1. AlO(CO3) (space group Ama2): r²SCAN+rVV10 ρ 2.35 g/cc, energy relative to competing phases 240 meV/atom, cohesive energy E<sub>c</sub> 5.67 eV per atom
2. Si<sub>2</sub>Te<sub>3</sub> (silicon telluride) (space group P6<sub>1</sub>22, no. 178), scheme: MBD, parts: chains: HSE06+TS interchain E<sub>b</sub> (HSE06+TS) 165 meV/Å
3. CuAl2-type dimanganese boride: r²SCAN E<sub>f</sub> -0.27 eV per atom; vs measured: formation enthalpy = -91.6 kJ/mol (tetragonal, 298 K)
4. TaMoCrC (space group P4/nmm, no. 129): r²SCAN E<sub>f</sub> -0.31 eV per atom
5. Be<sub>3</sub>Bi<sub>2</sub>P<sub>4</sub> (space group P2, no. 3): r²SCAN+rVV10 cell volume per atom 20.4 Å^3/atom
6. AgZn5C3 (space group P6mm): r²SCAN cell volume per atom 14.6 Å^3/atom
7. Ca2SiO4 (space group Pbam): r²SCAN net magnetization 0.00 μB per atom
8. Ba<sub>2</sub>SrFeN<sub>3</sub> (space group P2<sub>1</sub>/m, no. 11): r²SCAN E<sub>f</sub> -0.66 eV per atom
9. Bi2RuO7 (space group P4mm): r²SCAN+rVV10 ρ 6.04 g/cc, energy relative to competing phases 219 meV/atom, cohesive energy E<sub>c</sub> 4.07 eV per atom, density of states at the Fermi level 0.13 per eV per atom
10. FeSe<sub>2</sub> (iron diselenide) (space group P-3m1, no. 164), double counting: fixed, kelvin: 600: PBEsol+DMFT at 600 K with a fixed double counting magnetic-ion contribution to the states at the poorer edge of the DMFT gap (0 if there is no gap or a wide band sets it) 0.00 %
11. Sc2Ir4PtBeB2 (space group P4/mbm): r²SCAN calculated bandgap energy 0.00 eV
12. Hg<sub>2</sub>ZnO<sub>3</sub> (space group P6<sub>3</sub>/mmc, no. 194): r²SCAN+rVV10 cell volume per atom 12.4 Å^3/atom